Computed values

compound & space group & theory & V/N [Å³/atom] \\
\hline
KCoCl3 & P4/mmm & r2SCAN+rVV10 & 22.0 \\
Pb4Fe2O7 & C2/m & r2SCAN+U & 15.7 \\